cubic HfTiMoCo in F-43m
functional: HISS
average DOS within approximately ±0.4 eV of the Fermi level: 0.428 states/eV per atom

trigonal ordered Sn0.5Si0.375Ge0.125 in P3m1
functional: MACE-MPA-0 (machine-learned potential)
vL (polycrystal): 4.223 km/s
shear sound speed (polycrystalline): 2.133 km/s
Debye temperature ΘD from the average sound velocity: 235.4 K

monoclinic Ta2TiNi3Al18 in C2
functional: DFT-r2SCAN
average DOS within approximately ±0.4 eV of the Fermi level: 0.344 states/eV per atom
ΔH_mix relative to TiNiAl6 (C2) and TaNiAl6 (C2): 1.115 meV per atom

rhombohedral Sc2SiSe (11-20) surface in R-3m, slab thickness = 11.3 Å
functional: DFT-HSE06
remark: doubtful: it includes the strain energy of another functional's geometry
surface energy σ: 1.35 J/m^2

trigonal Hf2ZrS4Se2 in P-3m1, neutral Zr_{i} center, 36-atom supercell, referenced to the pure elements
functional: DFT-r2SCAN
remark: doubtful: it includes the strain energy of another functional's geometry
ΔEf: -1.66 eV

Ca4Cu3Zn in Pmm2, neutral C interstitial, 32-atom cell
functional: DFT-HSE06
average DOS within approximately ±0.4 eV of the Fermi level: 0.454 states/eV per atom

orthorhombic BaVO3Cl in Pnma, I_{Cl} center, 1/8 substitution
functional: r2SCAN+rVV10
remark: doubtful: it includes the strain energy of another functional's geometry
substitution energy: 1.72 eV

triclinic Hg3As2Cl2 in P-1, Br_{Cl} center, 1/10 substitution
functional: CAM-B3LYP
computed widest DOS gap near the Fermi level EF: 4.161 eV
computed E_LUMO − E_HOMO: 4.161 eV

rhombohedral LaIrAs2 in R-3m
functional: GAM
remark: doubtful: it includes the strain energy of another functional's geometry
enthalpy of formation: -0.49 eV atom⁻¹

tetragonal HfTi2C2N (110) surface in I4mm, slab thickness = 8.8 Å
functional: DFT-HSE06
workfunction: 3.53 eV

orthorhombic BaAu3Tl3 in Pmmn
functional: r2SCAN+D3(BJ)-ATM
enthalpy of formation: -0.37 eV atom⁻¹

orthorhombic Ca2CuNiSi4 in Imm2
functional: PET-OMat-S (machine-learned potential)
Hill shear modulus: 37.39 GPa
E_VRH: 96.55 GPa
maximum phonon frequency at Γ (simulation cell): 360.8 cm^-1
ΔH_mix relative to CaNiSi2 (P63/mmc) and CaCuSi2 (P63/mmc): -9.973 meV per atom
Voigt-Reuss-Hill Poisson ratio ν_VRH: 0.291
vL (polycrystal): 5.922 km/s

monoclinic TaMo4Si3 in C2/c, neutral Mo_{Ta} center, 32-atom supercell, referenced to the pure elements
functional: DFT-PBEsol
ΔEf: -0.08 eV

HfTi7N8 in C2/m, Mo substituting for Ti (site 4 of 4), 1 in 21
functional: r2SCAN+SOC
average DOS within approximately ±0.4 eV of the Fermi level: 0.408 states/eV per atom

YAl in Pm-3m, neutral Al vacancy, 32-atom cell
functional: DFT-r2SCAN
average DOS within approximately ±0.4 eV of the Fermi level: 0.435 states/eV per atom

Al2GaP2As in Imm2, (010) surface, 7.8 Å film
functional: DFT-PBEsol
surface energy σ: 0.88 J/m^2

tetragonal V2Co in I4/mcm
functional: MACE-MPA-0 (machine-learned potential)
Hill shear modulus: 36.63 GPa
E_VRH: 102.5 GPa
elastic stiffness c11: 206.2 GPa
elastic stiffness c12: 176.8 GPa
elastic stiffness c13: 123.7 GPa
elastic stiffness c33: 266.0 GPa

L12 Ni3In, Ge_{In} center, 25% Ge doping
functional: DFT-PBEsol
average DOS within approximately ±0.4 eV of the Fermi level: 1.064 states/eV per atom
spin polarization around the Fermi energy: -22.66 %
total magnetic moment per cell: 2.141 Bohr magnetons
largest atomic spin magnetic moment: 0.197 Bohr magnetons

orthorhombic Ru3Co2Cu (010) surface in Amm2, slab thickness = 3.9 Å
functional: DFT-PBEsol
workfunction: 4.45 eV

Nb2CrFe3 in P63/mmc, Hf substituting for Nb, 1 in 12
functional: DFT-r2SCAN
remark: doubtful
substitution energy: -0.29 eV

Y2PtSi in Amm2, neutral Pt vacancy, 24-atom cell
functional: AM05
average DOS within approximately ±0.4 eV of the Fermi level: 0.641 states/eV per atom

In4AlN5 in I-4m2, (100) surface, 3.4 Å film
functional: HSE12
remark: doubtful: the cells may differ in a second way, such as a distortion that only some of them made, so their differences needn't come from the stated change
computed band gap: 2.27 eV

cubic thallium(I) astatide (001) surface in Fm-3m, slab thickness = 3.5 Å
functional: DFT-HSE06
surface energy σ: 0.10 J/m^2

chalcopyrite AgGaS2 in I-42d, Bi substituting for Ga, 1 in 8
functional: DD-r2SCANH
computed widest DOS gap near the Fermi level EF: 2.272 eV
computed E_LUMO − E_HOMO: 2.272 eV
observed: undoped AgGaS2 (chalcopyrite, I-42d): band gap 2.69 eV (300 K, direct)